crystal; case; method; remark; result
near-interfacial oxygen vacancy in the GeO2/Ge(001) system; 2.1 Å into the amorphous GeO2 from interface 1, total charge 0, reaction: Ge-Ge + H2O → Ge-OH + H-Ge; r2SCAN+rVV10 + transition-state theory with a kT/h prefactor; "one path at one site in one model; r2SCAN's zero-point terms may not suit the hybrids; not checked against measurements"; "log10(k_f/s⁻¹) with zero-point energy correction at 125 °C -6.1; log10(k_f/s⁻¹) with zero-point energy correction at 400 °C 1.9; decadic logarithm of the ZPVE-corrected rate constant of the reverse reaction in s⁻¹ at 125 °C 2.7; decadic logarithm of the ZPVE-corrected rate constant of the reverse reaction in s⁻¹ at 400 °C 7.1"
O vacancy in the near-interface region of SiO2 on strained Si0.75Ge0.25(001) (matched to Si); 5.7 Å into the amorphous SiO2 from interface 1, total charge 0, reaction: Si-Si + NH3 → Si-NH2 + H-Si; r2SCAN+rVV10 + transition-state theory with a kT/h prefactor; "one path at one site in one model; an end point may not be fully relaxed; may include a change elsewhere in the stack; not checked against measurements"; "log10(k_f/s⁻¹) with zero-point energy correction at 125 °C -2.1; log10(k_f/s⁻¹) with zero-point energy correction at 400 °C 4.3; decadic logarithm of the ZPVE-corrected rate constant of the reverse reaction in s⁻¹ at 125 °C -16.0; decadic logarithm of the ZPVE-corrected rate constant of the reverse reaction in s⁻¹ at 400 °C -3.9"
Si dangling bond with two Si and one O back bonds near the Si(001)/HfSiO4 interface; 0.7 Å into the Si from interface 1, the upper (001) face of Si against HfSiO4, total charge +1, reaction: Si-H + H in a bond of the channel → bare Si + H2; r2SCAN + transition-state theory with a kT/h prefactor; "one path at one site in one model; the reactants have a lower arrangement; the same calculation in HSE06 missed its lab check"; "log10(k_f/s⁻¹) with zero-point energy correction at 125 °C 2.4; log10(k_f/s⁻¹) with zero-point energy correction at 400 °C 6.9"
SiO2 on Si0.5Ge0.5(001) strained to Si; Si dangling bond (backed by two Si and one Ge, a centre of the Pb family) near the interface, 0.9 Å into the Si0.5Ge0.5 from interface 1, total charge 0, reaction: Si• + HCl → Si-Cl + H; HISS + transition-state theory with a kT/h prefactor; "one path at one site in one model; a route with other bond changes is lower; the released atom ends up bonded, not free; not checked against measurements"; "log10(k_f/s⁻¹) with zero-point energy correction at 125 °C 5.3; log10(k_f/s⁻¹) with zero-point energy correction at 400 °C 8.7"